Simulation summary

Calculations on tetragonal LuCu2O4 [I41/a, #88] with r2SCAN meta-GGA yield a Pugh ratio (K/G) of 2.41, a longitudinal speed of sound of 5.87 km/s, a sound velocity vT (shear mode) of 3.03 km/s, a mean sound velocity vm of 3.39 km/s, a Debye characteristic temperature of 461 K and a κph,min of 1.4 W m-1 K-1.